Compound, System, Theory, Integrated spin magnetization in the atom's Voronoi volume [electrons]
monoclinic hafnium(IV) oxide, "substitutional N impurity at the O site complexed with a substitutional Nb impurity at the Hf site (NO–NbHf), charge -1, spin 1/2, on the O site with 4 Hf at a mean 2.20 Å, about C1 symmetry, nucleus: O with 2 Hf at 2.03 to 2.12 Å and 1 Nb at 2.10 Å, 2.1 Å from the atom with the most spin", r2SCAN on HSE06 geometries, 0.030